First-principles data

Task: estimate the r2SCAN result for a free-standing 2.95 nm thick (110) film of RuAl (space group Pm-3m) (14 atomic layers, 300 K, current along [001], by projection on atomic spheres) (remark: magnetic here, unlike the bulk, perhaps spuriously; functionals differ widely on its moments).
Answer: surface-state fraction GSS/G of the ballistic conductance (states over 75% localised within 5 Å of the surface) 2 %